Simulation summary

PBEsol+DMFT predicts that Hf3CrAl3Ge2 [P31m] has a largest lasting moment of a d shell in the paramagnet of 0.624 μB and a largest instantaneous moment of a d shell of 2.081 μB. PBEsol+DMFT gives a (101) film of Fe2Co2Pd (about 11 Å thick (on the ordered crystal's own axes), with Ir for the outermost Co) a largest lasting moment of a d shell in the paramagnet of 2.751 μB and a largest instantaneous moment of a d shell of 2.911 μB.